Computed values

Q: What does PBEsol on r2SCAN geometries give for Ru impurity in TiB2 (space group P6/mmm) (chemical potentials bounded by the elemental phases or spontaneous vacancy formation, competing compounds not considered) (remark: not checked against measurements; may not be converged with the cell's size; this route is in doubt)?
A: The equilibrium interstitial diffusion activation energy Q in the Ti-rich limit, measured from its lowest-energy site is 7.25 eV and the equilibrium interstitial diffusion activation energy Q in the B-rich limit, measured from its lowest-energy site is 10.64 eV.

Task: estimate the r2SCAN+rVV10 result for the reaction N-H* + Mo(cht)(CO)3 → N-Mo(CO)3(cht·H)* (Mo(cht)(CO)3 = tricarbonyl(cycloheptatriene)molybdenum) on AlN(0001), with NH2 on three in four of the top Al atoms and NH3 on the rest (1.00 nm² cell) (remark: not checked against measurements; the polar slab has an unscreened field).
Answer: reaction energy with the products still adsorbed and the surface annealed, referenced to the separated reactants 1.17 eV

Q: What does r2SCAN+rVV10 give for the etch step (*Ge)(*GeH)(*Si)Si(OH) + HF(g) → (*GeH)(*Si)SiF(OH) + *GeH (HF breaking the Si-Ge back bond) on OH/H-terminated Si0.5Ge0.5(100) (OH on Si and H on Ge in each dimer, alternating sides of the row) (central Si, starting bonds to O/Si/Ge/Ge = 1.66/2.36/2.39/2.47 Å, dissociation of the 2.39 Å bond, 1.22 nm² per cell) (remark: this method missed its lab check on barriers; one random arrangement of the alloy)?
A: The E_act (adsorbed reactants → TS) is 1.70 eV, the ΔETS vs. isolated reactants is 0.98 eV and the Ea (reverse) is 1.76 eV.

Task: estimate the rev-vdW-DF2 result for surface decomposition of Al(C2H5)* to Al* + C2H5* on the mixed Al/Co termination of CoAl(110).
Answer: stretched Al-C bond length in the TS geometry (bond breaking) 2.45 Å, rigid-slab imaginary frequency at the first-order saddle point, given as a positive number 159 cm^-1, q_Bader(ads) at the TS 0.47 e and E_ZPE(TS) − E_ZPE(IS) -0.07 eV